When a neutral antimony vacancy defect (Vac_{Sb}) in SrPtSb [P-6m2, no. 187] (biaxial ε_∥ = +0.75%, (0001) plane in the ordered lattice's basis, cell size 24 atoms, μ_i at pure-element values) is calculated with r²SCAN, the defect formation energy is 3.14 eV.